Crystal	Space group	Method	Volume [Å³ per atom]
Au2 Ni1 Zn2	C2/m	SevenNet-l3i5 (machine-learned potential)	15.3